{"formula": "Hf2Au", "sg": "I4/mmm", "case": "(110) surface, 9.1 Å film", "xc": "PET-MAD-S 1.6 (machine-learned potential)", "surface energy γ [J/m2]": 2.08}
{"formula": "NaSb", "sg": "P21/c, No. 14", "case": "(001) surface, 11.2 Å film", "xc": "PBEsol", "remark": "doubtful: it includes the strain energy of another functional's geometry", "surface energy γ [J/m2]": 0.26}
{"formula": "WMo2", "sg": "P-3m1, No. 164", "case": "(10-10) surface, 15.3 Å film", "xc": "r2SCAN", "remark": "doubtful: it includes the strain energy of another functional's geometry", "surface energy γ [J/m2]": 3.23}
{"formula": "CaAg", "sg": "Cmcm, No. 63", "case": "(001) surface, 9.4 Å film", "xc": "MACE-MPA-0 (machine-learned potential)", "surface energy γ [J/m2]": 0.59}
{"formula": "Ca2CuO3", "sg": "Immm, No. 71", "case": "(010) surface, 5.7 Å film", "xc": "r2SCAN", "remark": "doubtful: it includes the strain energy of another functional's geometry", "surface energy γ [J/m2]": 1.40}
{"formula": "Mg4CdSe5", "sg": "R3m, No. 160", "case": "(11-20) surface, 4.3 Å film", "xc": "LAK", "remark": "doubtful: it includes the strain energy of another functional's geometry", "surface energy γ [J/m2]": 0.45}
{"formula": "CdHgS2", "sg": "P3m1", "case": "(11-20) surface, 8.4 Å film", "xc": "Stillinger-Weber (force field)", "surface energy γ [J/m2]": 0.79}
{"formula": "TlGaTe2", "sg": "I4/mcm, No. 140", "case": "(100) surface, 12.5 Å film", "xc": "r2SCAN", "surface energy γ [J/m2]": 0.19}